Calculated properties

According to HISS, a Pb(In) center in indium(I) selenide (P6_3/mmc) (substitution level 1/16) (remark: doubtful: it relaxed to a cell whose proportions differ from the given one's by over 8%) has a near-Fermi-level density of states (DOS, window half-width ≈ 0.4 eV) of 0.254 states/eV per atom. According to SCAN+rVV10, TaSn3S2Se6 (P3m1) has a near-Fermi-level density of states (DOS, window half-width ≈ 0.4 eV) of 0.204 states/eV per atom. At the SOGGA level, a Pd(Ni) center in trinickel silicide (Pm-3m) (substitution level 1/24) shows a near-Fermi-level density of states (DOS, window half-width ≈ 0.4 eV) of 0.640 states/eV per atom. According to rVV10, Hf2TiTe6 (R-3) has a near-Fermi-level density of states (DOS, window half-width ≈ 0.4 eV) of 0.437 states/eV per atom.